r2SCAN run on Nb5N6 in P63/mcm, (11-20) surface finished: E_vac − EF = 3.7 eV
r2SCAN run on (100) monoclinic Sc₃ThTiCN₄ surface in No. 12 finished: E_vac − EF = 1.8 eV
r2SCAN run on (0001) rhombohedral Mo₃N₄ surface in No. 166 finished: E_vac − EF = 7.3 eV
r2SCAN run on (221) monoclinic Ta₃W₅Mo₄ surface in No. 12 finished: E_vac − EF = 4.7 eV
r2SCAN run on Ca3Lu2Ge5 in Pbcm, (120) surface finished: E_vac − EF = 2.8 eV
r2SCAN run on (0001) rhombohedral Ta₃C₂As₂ surface in No. 166 finished: E_vac − EF = 5.7 eV
r2SCAN run on (211) tetragonal Y₂Pd surface in No. 140 finished: E_vac − EF = 3.3 eV
r2SCAN run on (111) orthorhombic La₃Si surface in No. 63 finished: E_vac − EF = 3.1 eV
r2SCAN run on (11-24) hexagonal LiNiGe surface in No. 194, non-spin-polarized finished: E_vac − EF = 3.9 eV
r2SCAN run on (001) tetragonal HfRuIrIn surface in No. 131 finished: E_vac − EF = 3.9 eV
PBEsol run on (20-21) hexagonal CaRh₃Ga₂ surface in No. 191 finished: E_vac − EF = 4.2 eV
r2SCAN run on HfMnSi in Pnma, (112) surface finished: E_vac − EF = 4.2 eV